methylated a-SiO2 slab modeling SiOCH, bearing 2.8 Si-CH3 groups and 1.4 OH groups per nm², reaction O-[C3H9Si]* + Ta(NMe2)5 → O-Ta(NMe2)4* + [C3H9Si]NMe2 (Ta(NMe2)5 = pentakis(dimethylamido)tantalum) at a full inhibitor layer of (dimethylamino)trimethylsilane (bound by SiMe3(NMe2) + H* → SiC3H9* + C2H7N; 0.7 per nm²), 1.45 nm² cell, gas at 10 Pa / transition-state theory on ωB97M-V//r²SCAN+rVV10 (remark: not checked against measurements; a higher saddle may lie on the way; from a constrained structure, not a true saddle; one patch of a glass that a learned potential made; the separated products may be too high; the slab may have a lower form; with estimated vibrations) / log10 of the net rate per site in s⁻¹ at 150 °C, ignoring competing reactions -22.0 / log10 of the net rate per site in s⁻¹ at 250 °C, ignoring competing reactions -18.2 / log10 of the net rate per site in s⁻¹ at 350 °C, ignoring competing reactions -15.6